Pd7Sn (Fm-3m) by DFT (r2SCAN) → mean Pd Bader volume 15.5 Å^3, mean Sn Bader volume 15.1 Å^3
C19H16N2O2S (P-1) by r²SCAN+rVV10 → electron DOS effective mass 14 m0, effective density of states at the conduction band edge at room temperature 1.4e+21 cm^-3, energy difference between the first and second conduction bands 0.13 eV, m_h 5.5 m0, m*_DOS,h 4.6 m0, valence band effective density of states N_v at room temperature 2.5e+20 cm^-3